Crystal	Case	Functional	Remark	Result
a free-standing (011) film of 12 cation layers cut from polar orthorhombic (Pca21) ZrO2	polar axis c, 1×2 cell, with 1 × (O²⁻ added on the positive face and O²⁻ taken off on the negative face) per 76 Å² cell	one-shot HSE06 on r2SCAN+rVV10 orbitals and geometries	not checked against measurements; rough, as the bare film leaves this phase	energy change from the bare film (per pair of charges put on the faces, negative if favorable) 2.158 eV
freestanding Hf₀.₅Zr₀.₅O₂ membrane with (101) faces and 8 cation layers, derived from the polar oIII polymorph (Pca2_1)	polar axis c, Hf and Zr in alternate planes, with 2 H2O taken up on each face per 37 Å² cell	one-shot HSE06 on r2SCAN+rVV10 orbitals and geometries	the same calculation in r2SCAN+rVV10 missed its lab check; includes the effect of the field from its faces' net charge; it may have no barrier to the lower form; only metastable	energy change from the bare film (per H2O taken up, negative if favorable) -1.553 eV
freestanding HfO₂ membrane with (011) faces and 8 cation layers, derived from the polar oIII polymorph (Pca2_1)	polar axis c, with 3 HF taken up on each face per 37 Å² cell	r2SCAN on r2SCAN+rVV10 geometries	not checked against measurements; includes the effect of the field from its faces' net charge; rough, as the bare film leaves this phase	energy change from the bare film (per HF taken up, negative if favorable) -1.758 eV